Simulation summary

## Ga12SbAs2P9 (Cm)
HSE06 results
theoretical band gap: 1.18 eV

## CaMgW2O8 (C2/m)
HSE06 results
formation energy: -2.52 eV per atom